Calculated properties

Cu(111) (bare) versus the hydroxylated monoclinic ZrO2(-111) surface (4.5 bridging OH groups per nm²), initial uptake of dimethylbis(methylcyclopentadienyl)hafnium with no inhibitor, precursor at 10 Pa
functional: transition-state theory on r2SCAN+rVV10 (no better than guessing on published processes)
remark: this method missed its lab check on sticking probabilities; first steps on ideal surfaces, not a film's selectivity; the limits are for a further step that takes 1 s or no time; this approach missed its lab check on selectivity; uptake on Cu(111) may be too high
lower bound on log10 of the ratio of uptake rates, Cu(111) to ZrO2, at 150 °C: -4.6
lower bound on log10 of the ratio of uptake rates, Cu(111) to ZrO2, at 250 °C: -4.0
lower bound on log10 of the ratio of uptake rates, Cu(111) to ZrO2, at 350 °C: -3.2
orders of magnitude by which uptake on Cu(111) is faster than on ZrO2 at 150 °C, upper limit: 0.0
orders of magnitude by which uptake on Cu(111) is faster than on ZrO2 at 250 °C, upper limit: -1.6
orders of magnitude by which uptake on Cu(111) is faster than on ZrO2 at 350 °C, upper limit: -1.4